Computed values

When a LuTiN<sub>2</sub>(10-14) slab (R-3m) is calculated with RPBE, the RPBE ΔE<sub>ads</sub>(*H) is 0.04 eV.

When a NbGa<sub>2</sub>(311) slab (Cmmm) is calculated with RPBE, the RPBE ΔE<sub>ads</sub>(*H) is -0.29 eV.

We ran RPBE on a Ni<sub>3</sub>Sn<sub>2</sub>(001) slab (Pnma) (slab: large) and found that its RPBE ΔE<sub>ads</sub>(*H) is -0.59 eV, its RPBE ΔE<sub>ads</sub>(*Cl) is -0.83 eV and its hydrogen adsorption energy minus chlorine adsorption energy calculated with the RPBE functional is 0.24 eV.

We ran RPBE on a CaY<sub>8</sub>PtTe<sub>8</sub>(2-1-16) slab (R-3) and found that its RPBE ΔE<sub>ads</sub>(*H) is -0.55 eV.

When the (100) surface of Rh4Zr3Te4 (P-43m) is calculated with RPBE, the RPBE ΔE<sub>ads</sub>(*H) is -0.63 eV.

We ran RPBE on a Pt<sub>5</sub>Au<sub>3</sub>Zn<sub>4</sub>(001) slab (P2/m) and found that its RPBE ΔE<sub>ads</sub>(*H) is -0.10 eV, its RPBE ΔE<sub>ads</sub>(*S) is -0.14 eV and its hydrogen adsorption energy minus sulfur adsorption energy calculated with the RPBE functional is 0.04 eV.

We ran RPBE on a TiCuGe(210) slab (Pnma) (slab: large) and found that its RPBE ΔE<sub>ads</sub>(*H) is -0.39 eV.

We ran RPBE on the (110) surface of Ga8BiAs7 (F-43m) and found that its RPBE ΔE<sub>ads</sub>(*H) is 0.67 eV.

We ran RPBE on the (0001) surface of In2Zr6N3S6 (R-3) (slab: large) and found that its RPBE ΔE<sub>ads</sub>(*H) is 0.98 eV.

We ran RPBE on HfNb<sub>5</sub>C<sub>6</sub> (C2/m) and found that its RPBE ΔE<sub>ads</sub>(*H) is 0.29 eV.

When a RhPd<sub>2</sub>As<sub>6</sub>(001) slab (Pbca) is calculated with RPBE, the RPBE ΔE<sub>ads</sub>(*H) is -0.22 eV.

We ran RPBE on a TaCoNi<sub>2</sub>(001) slab (Pmmn) and found that its RPBE ΔE<sub>ads</sub>(*H) is -0.45 eV, its RPBE ΔE<sub>ads</sub>(*N) is -0.44 eV and its hydrogen adsorption energy minus nitrogen adsorption energy calculated with the RPBE functional is -0.01 eV.

We ran RPBE on the (11-20) surface of SrLaPTe (R3m) (remark: relaxed again to a volume 10% larger than its try's) and found that its RPBE ΔE<sub>ads</sub>(*H) is 0.45 eV.